Calculated properties

Q: What does r²SCAN give for LaScCu2As4 (P4mm)?
A: The ρλ along the worst axis is 294 ×10⁻¹⁶ Ω m².

Q: What does r²SCAN give for La2MgZn4Ga3 intermetallic (P-4m2)?
A: The Vzz(La) is 7.54 ×10²¹ V/m², the EFG asymmetry parameter η at the La site is 0.67, the La quadrupolar coupling constant CQ (absolute value) is 37.6 MHz, the highest-frequency La NQR line is 7.66 MHz, the Vzz(Mg) is -1.17 ×10²¹ V/m² and the EFG asymmetry parameter η at the Mg site is 0.00.

Q: What does r²SCAN give for Ti4TaNb2 intermetallic (P-1)?
A: The ε1 at 633 nm is -4.3 and the imaginary part of the dielectric constant at a wavelength of 633 nm is 18.

Task: estimate the r²SCAN result for YIrAl11 intermetallic (C2/m) (remark: metallic, and in good metals electrons carry most of the heat).
Answer: K/G 2.37, P-wave velocity VP 6.03 km/s, S-wave velocity VS 3.13 km/s, mean acoustic wave velocity 3.51 km/s, Debye temperature θD 409 K and glass limit of κ_lat 1.0 W/m-K

Q: What does r²SCAN give for Y6CuSe5 (yttrium copper selenide) (C2/m)?
A: The L* (CIELAB colour) is 63, the CIE a* is 5, the CIELAB b* is 17 and the C* is 18.

Q: What does r²SCAN give for ScRhZn11 intermetallic (C2/m)?
A: The volume is 14.8 Å³/atom.

Q: What does r2SCAN+rVV10 give for Sr2AgTe3 (strontium silver telluride) (Cmcm)?
A: The silver 4d occupation number per atom is 9.9, the barycentre of the filled part of the Ag 4d band referenced to the Fermi energy is -4.07 eV, the tellurium 5s occupation number per atom is 1.9, the barycentre of the filled part of the Te 5s band referenced to the Fermi energy is -10.23 eV, the tellurium 5p occupation number per atom is 5.1 and the barycentre of the filled part of the Te 5p band referenced to the Fermi energy is -1.58 eV.

Q: What does r²SCAN give for Ti4C3 (titanium carbide) (R-3m)?
A: The titanium 3d occupation number per atom is 2.8, the barycentre of the filled part of the Ti 3d band referenced to the Fermi energy is -2.57 eV, the carbon 2p occupation number per atom is 3.4 and the barycentre of the filled part of the C 2p band referenced to the Fermi energy is -3.25 eV.